First-principles data

Task: estimate the HSE06 + SOC result for CB electrons in triclinic PtSi3As2 [P1, #1].
Answer: Seebeck coefficient at 300 K and a carrier concentration of 1e+18 cm⁻³ -367 μV K⁻¹, Seebeck coefficient at 300 K and a carrier concentration of 1e+19 cm⁻³ -186 μV K⁻¹, Seebeck coefficient at 300 K and a carrier concentration of 1e+20 cm⁻³ -100 μV K⁻¹ and Seebeck coefficient at 300 K and a carrier concentration of 1e+21 cm⁻³ -26 μV K⁻¹

Task: estimate the r2SCAN + SOC result for electrons in Pb5ZrTi4O15 [Cmm2].
Answer: Seebeck coefficient at 300 K and a carrier concentration of 1e+18 cm⁻³ -605 μV K⁻¹, Seebeck coefficient at 300 K and a carrier concentration of 1e+19 cm⁻³ -407 μV K⁻¹, Seebeck coefficient at 300 K and a carrier concentration of 1e+20 cm⁻³ -214 μV K⁻¹ and Seebeck coefficient at 300 K and a carrier concentration of 1e+21 cm⁻³ -41 μV K⁻¹

Q: What does r2SCAN + SOC give for CB electrons in monoclinic Tl3BSe3 [P21/m, #11] (remark: The undoped crystal's own electrons and holes change the coefficient by 10 μV/K or more up to 10¹⁸ per cm³ at 900 K, and the second set's often at heavier doping and lower temperature too. Those values hang on the gap, and on giving electrons and holes the same relaxation time. r2SCAN usually makes a gap too narrow. HSE06 gives these bands a gap of 1.10 eV)?
A: The Seebeck coefficient at 300 K and a carrier concentration of 1e+18 cm⁻³ is -517 μV K⁻¹, the Seebeck coefficient at 300 K and a carrier concentration of 1e+19 cm⁻³ is -321 μV K⁻¹, the Seebeck coefficient at 300 K and a carrier concentration of 1e+20 cm⁻³ is -138 μV K⁻¹ and the Seebeck coefficient at 300 K and a carrier concentration of 1e+21 cm⁻³ is -28 μV K⁻¹.

Q: What does r2SCAN + SOC give for hole transport in orthorhombic Be2CdSe3 [Fdd2, #43]?
A: The Seebeck coefficient at 300 K and a carrier concentration of 1e+18 cm⁻³ is 466 μV K⁻¹, the Seebeck coefficient at 300 K and a carrier concentration of 1e+19 cm⁻³ is 278 μV K⁻¹, the Seebeck coefficient at 300 K and a carrier concentration of 1e+20 cm⁻³ is 136 μV K⁻¹ and the Seebeck coefficient at 300 K and a carrier concentration of 1e+21 cm⁻³ is 40 μV K⁻¹.

Task: estimate the HSE06 + SOC result for holes in Ag2CuPTe4 [I-4].
Answer: Seebeck coefficient at 300 K and a carrier concentration of 1e+18 cm⁻³ 321 μV K⁻¹, Seebeck coefficient at 300 K and a carrier concentration of 1e+19 cm⁻³ 159 μV K⁻¹, Seebeck coefficient at 300 K and a carrier concentration of 1e+20 cm⁻³ 79 μV K⁻¹ and Seebeck coefficient at 300 K and a carrier concentration of 1e+21 cm⁻³ 35 μV K⁻¹

Task: estimate the r2SCAN + SOC result for electrons in BaMgSe2 [Cmcm].
Answer: Seebeck coefficient at 300 K and a carrier concentration of 1e+18 cm⁻³ -399 μV K⁻¹, Seebeck coefficient at 300 K and a carrier concentration of 1e+19 cm⁻³ -209 μV K⁻¹ and Seebeck coefficient at 300 K and a carrier concentration of 1e+20 cm⁻³ -67 μV K⁻¹

Q: What does r2SCAN + SOC give for CB electrons in orthorhombic CdPbO3 [Pnma, #62] (remark: The undoped crystal's own electrons and holes change the coefficient by 10 μV/K or more up to 10¹⁸ per cm³ at 300 K, up to 10¹⁹ at 600 K and up to 10¹⁹ at 900 K, and the second set's often at heavier doping and lower temperature too. Those values hang on the gap, and on giving electrons and holes the same relaxation time. r2SCAN usually makes a gap too narrow. HSE06 gives these bands a gap of 0.80 eV)?
A: The Seebeck coefficient at 300 K and a carrier concentration of 1e+18 cm⁻³ is -206 μV K⁻¹, the Seebeck coefficient at 300 K and a carrier concentration of 1e+19 cm⁻³ is -82 μV K⁻¹ and the Seebeck coefficient at 300 K and a carrier concentration of 1e+20 cm⁻³ is -24 μV K⁻¹.

Q: What does r2SCAN + SOC give for hole transport in rock-salt CdS (remark: The undoped crystal's own electrons and holes change the coefficient by 10 μV/K or more up to 10¹⁸ per cm³ at 600 K and up to 10¹⁹ at 900 K, and the second set's often at heavier doping and lower temperature too. Those values, of which some even have their sign reversed, hang on the gap, and on giving electrons and holes the same relaxation time. r2SCAN usually makes a gap too narrow. HSE06 gives these bands a gap of 1.23 eV)?
A: The Seebeck coefficient at 300 K and a carrier concentration of 1e+18 cm⁻³ is 749 μV K⁻¹, the Seebeck coefficient at 300 K and a carrier concentration of 1e+19 cm⁻³ is 551 μV K⁻¹, the Seebeck coefficient at 300 K and a carrier concentration of 1e+20 cm⁻³ is 352 μV K⁻¹ and the Seebeck coefficient at 300 K and a carrier concentration of 1e+21 cm⁻³ is 155 μV K⁻¹.